We ran harmonic transition-state theory on optB88-vdW//rev-vdW-DF2 on the elementary step SiH₃SiH* + * → SiH₃* + SiH* on tetragonal MoSi₂(112) with Si termination (remark: the same calculation in rev-vdW-DF2 missed its lab check on barriers; the surface itself rearranges) and found that its base-10 logarithm of the per-site reverse rate constant in s⁻¹ at 300 °C and unit coverages is 4.1.
When the reaction Ir(acac)* + O* → Ir(CH3C(O)CC(CH3)O)* + OH* on Ir(211) (acac: acetylacetonate) is calculated with rev-vdW-DF2 (remark: this method puts whole depositions too far uphill), the reaction energy at infinite separation of the adsorbed species is -0.06 eV.